Within r2SCAN, a Ga atom (neighbours O at 1.81, 1.84, 1.85 and 1.94 Å; nearest metal Zn at 2.93 Å) in a-InGaZnO$_{4}$ at a low density of 5.24 g/cm³ (defect-free, quenched sample 7) (remark: not checked against measurements; a learned potential made the glass) is found to have an initial-state Ga 1s binding-energy shift (relative to its element's mean in the defect-free film) of 0.07 eV.